{"formula": "LiNb13O33", "sg": "C2/m", "case": "+1.5% shear strain between [100] and [010]", "xc": "PBEsol", "shear stress [GPa]": 0.213}